Task: estimate the DD-PBE0 on HSE06 geometries result for a substitutional Co impurity at the Ga site in indium gallium zinc oxide (InGaZnO$_{4}$) (P2/m, monoclinic) (Ga and Zn ordered in rows, charge 0, spin 2, about Cs symmetry, nucleus: Zn with 4 O at 1.98 to 2.01 Å, 3.34 Å from the atom with the most spin, mean of 2 alike) (remark: the isotropic part lacks core polarization).
Answer: ⁶⁷Zn isotropic hyperfine interaction A$_{iso}$ 0.82 MHz and Zn-67 anisotropic HFCC A$_{dip}$ (A∥ = A$_{iso}$ + 2A_dip) 0.28 MHz

Task: estimate the r2SCAN on HSE06 geometries result for a substitutional Al impurity at the Zn site adjacent to a Zn vacancy defect in wurtzite zinc(II) oxide (charge 0, spin 1/2, about C1 symmetry, nucleus: Zn with 4 O at 1.93 to 2.00 Å, 2.0 Å from the atom with the most spin) (remark: the isotropic part lacks core polarization).
Answer: ⁶⁷Zn isotropic hyperfine interaction A$_{iso}$ -17.9 MHz and Zn-67 anisotropic HFCC A$_{dip}$ (A∥ = A$_{iso}$ + 2A_dip) -1.83 MHz